First-principles data

formula & symmetry & system & method & result \\
\hline
Ta$_3$S$_2$ & I4/mmm & - & r²SCAN+D3(BJ) & unit-cell edge length a 3.303 Å; c lattice constant 15.55 Å; ρ 11.88 g/cc; avg. NN distance r$_{NN}$ 2.576 Å; average distance d$_{avg}$ from S to the 5 nearest atoms 2.576 Å \\
Al$_4$Au$_3$MgCa$_2$ & C222 & Ge-for-Al substitution (site 3 of 3), 1 in 12 & r²SCAN+D3(BJ)-ATM & DOS near E$_F$ (about ±0.4 eV) 0.461 states/eV per atom \\